Computed values

## iPrOH adsorbed on Si(100)-(2×1), with one OH and one H on each dimer, and every OH on the same side of the row, not dissociated, surface concentration 0.85E14 cm-2
HSE06-D3//r²SCAN+rVV10 results
remark: not checked against measurements
adsorption energy (negative if bound): -0.85 eV

## acetylacetone (enol) adsorbed on Ir(111), with a quarter layer of O in fcc hollows (2×2), not dissociated, surface concentration 0.98E14 cm-2
rev-vdW-DF2 results
remark: not checked against measurements; a bond of the surface opens
adsorption energy (negative if bound): -1.34 eV

## CH2CCH2 adsorbed on the Pt (111) facet
r²SCAN+rVV10//rev-vdW-DF2 results
remark: the same calculation in rev-vdW-DF2 missed its lab check
adsorption energy E_ads (negative = bound): -2.86 eV
formation energy relative to CH4(g) and H2(g): 2.34 eV

## atomic N adsorbed on Ru(0001), with a quarter layer of O in hcp hollows (2×2), areal density of adsorbates: 0.99 nm⁻²
RPBE results
remark: not checked against measurements
adsorption energy (negative if bound): -5.13 eV
adsorption energy referenced to half a gas-phase N2 molecule: -0.06 eV

## AlMe2Cl adsorbed on hydroxylated anatase TiO2(001), with 4.7 terminal OH per nm², not dissociated, surface concentration 0.78E14 cm-2
RPBE-D3//r²SCAN+rVV10 results
remark: not checked against measurements; the real surface's reconstruction is left out; counts from the monomer, though the vapour can be largely dimers; at best metastable, as a reacted form is lower in r2SCAN+rVV10
adsorption energy (negative if bound): -1.45 eV

## cyclo[C(CH2)CHCHCHCH] adsorbed on Sc/Si-terminated ScSi(010) (axes c < a < b)
r²SCAN+rVV10//rev-vdW-DF2 results
remark: the same calculation in rev-vdW-DF2 missed its lab check
adsorption energy E_ads (negative = bound): -3.35 eV
formation energy relative to CH4(g) and H2(g): 5.48 eV

## RuCpEt(CO)2 adsorbed on hydroxylated α-Al2O3(0001), with 15.3 bridging OH per nm², not dissociated, surface concentration 0.73E14 cm-2
r²SCAN+rVV10 results
remark: not checked against measurements
adsorption energy (negative if bound): -0.85 eV

## CH2NH adsorbed on Al/Ir-terminated IrAl(110)
RPBE//rev-vdW-DF2 results
remark: the same calculation in rev-vdW-DF2 missed its lab check
adsorption energy E_ads (negative = bound): -0.83 eV
ΔEf (vs. CH4(g), NH3(g), H2(g)): 1.63 eV

## acetone adsorbed on TiN(111), with a full layer of O in the places of the next N, and H on one O in three, coverage 1.08 per nm², intact
vdW-DF2 results
remark: not checked against measurements; an idealized termination
adsorption energy (negative if bound): -0.60 eV

## Cu(dmap)2 adsorbed on Al-terminated θ-CuAl2(001) precovered with 1.1 dmap per nm², 1.83 nm² cell, dmap: 1-dimethylamino-2-propoxide
r²SCAN+rVV10//rev-vdW-DF2 results
remark: the same calculation in rev-vdW-DF2 missed its lab check on clean surfaces; the surface itself rearranges
adsorption energy E_ads (negative = bound): -4.29 eV
E_ads − E_ads(clean surface), positive if weaker: 0.33 eV

## 1-methoxy-2-methyl-2-propanol adsorbed on bare Cu(111), not dissociated, surface concentration 1.14E14 cm-2
r²SCAN+rVV10 results
remark: this method missed its lab check
adsorption energy (negative if bound): -0.92 eV

## N2H4 on H-terminated 4H-SiC(0001), all top-layer Si dangling bonds capped by H, not dissociated, surface concentration 1.02E14 cm-2
HSE06-D3//r²SCAN+rVV10 results
remark: not checked against measurements
adsorption energy (negative if bound): -0.23 eV

## MoO2Cl2 adsorbed on the hydroxylated monoclinic ZrO2 (-111) surface (4.5 bridging OH/nm²), not dissociated, surface concentration 0.75E14 cm-2
ωB97M-V//r²SCAN+rVV10 results
remark: not checked against measurements; a bond of the surface opens
adsorption energy (negative if bound): -2.68 eV

## HNMe2 adsorbed on bare monoclinic HfO2(-111), not dissociated, surface concentration 0.76E14 cm-2
HSE06-D3//r²SCAN+rVV10 results
adsorption energy (negative if bound): -1.67 eV

## Co(Me-amd)2 adsorbed on Co(0001), Me-amd: N,N'-dimethylacetamidinate
optB88-vdW//rev-vdW-DF2 results
remark: the same calculation in rev-vdW-DF2 missed its lab check
adsorption energy E_ads (negative = bound): -3.42 eV
formation energy w.r.t. Co(s) + CH4(g) + NH3(g) + H2(g): 6.95 eV

## SiI3OCH(CH3)2 adsorbed on C49 TiSi2(021) with Si termination (a < c < b setting)
r²SCAN+rVV10//rev-vdW-DF2 results
remark: the same calculation in rev-vdW-DF2 missed its lab check
adsorption energy E_ads (negative = bound): -0.70 eV
formation energy, gas references CH4, H2O, SiH4, HI and H2: -1.42 eV

## BEt3 adsorbed on α-cristobalite SiO2(101) with 4.9 single silanols per nm², not dissociated, surface concentration 0.61E14 cm-2
ωB97M-V//r²SCAN+rVV10 results
remark: the same calculation in r2SCAN+rVV10 missed its lab check
adsorption energy (negative if bound): -0.59 eV

## MoF5 adsorbed on Si-terminated hexagonal MoSi2(10-11)
r²SCAN+rVV10//rev-vdW-DF2 results
remark: the same calculation in rev-vdW-DF2 missed its lab check; the surface itself rearranges
adsorption energy E_ads (negative = bound): -2.96 eV
formation energy w.r.t. Mo(s) + HF(g) + H2(g): -3.81 eV

## HCl on amorphous Si3N4 (4.3 F and 4.3 NH per nm²), not dissociated, surface concentration 0.86E14 cm-2
RPA+rSE@PBEsol//r²SCAN+rVV10 results
remark: not checked against measurements; one small patch, and a learned potential made the glass; the surface is metastable, as it has a lower form
adsorption energy (negative if bound): -0.36 eV

## MoO2I2 adsorbed on the Mo(110) surface precovered with 23.2 × 10^14 B atoms/cm², in-plane cell area 1.12 nm²
optB88-vdW//rev-vdW-DF2 results
remark: the same calculation in rev-vdW-DF2 missed its lab check on clean surfaces
adsorption energy E_ads (negative = bound): -1.72 eV

## HCl surface species on NiSi(010) with Ni and Si in the outermost layer (axis lengths b < a < c)
optB88-vdW//rev-vdW-DF2 results
remark: the same calculation in rev-vdW-DF2 missed its lab check
adsorption energy E_ads (negative = bound): -0.26 eV

## In(NMe2)3 adsorbed on bare amorphous InGaZnO4, coverage 0.86 per nm², intact
HSE06-D3//r²SCAN+rVV10 results
remark: not checked against measurements; one small patch, and a learned potential made the glass; counts from the monomer, though the vapour can be largely dimers
adsorption energy (negative if bound): -4.52 eV

## octafluorocyclobutane adsorbed on a free monolayer of MoS2, with one top S in 16 missing, coverage 0.72 per nm², intact
RPBE-D3//r²SCAN+rVV10 results
remark: not checked against measurements
adsorption energy (negative if bound): -0.27 eV

## SiH3Br surface species on a NbSi2(10-12) slab with silicon termination
r²SCAN+rVV10//rev-vdW-DF2 results
remark: the same calculation in rev-vdW-DF2 missed its lab check
adsorption energy E_ads (negative = bound): -1.03 eV
ΔEf (vs. SiH4(g), HBr(g), H2(g)): -1.80 eV